Task: estimate the PBEsol on HSE06 geometries result for Sn incorporated on the Si sublattice next to a native O interstitial (Sn$_{\mathrm{Si}}$–O$_{\mathrm{i}}$) in alpha-quartz silica (charge +1, spin 1/2, about C1 symmetry, nucleus: Sn with 5 O at 1.88 to 2.24 Å, part of the defect, 2.2 Å from the atom with the most spin) (remark: the isotropic part lacks core polarization).
Answer: Fermi contact term of the ¹¹⁹Sn hyperfine interaction 85.2 MHz and anisotropic part (A∥ − a)/2 of the ¹¹⁹Sn hyperfine interaction 2.46 MHz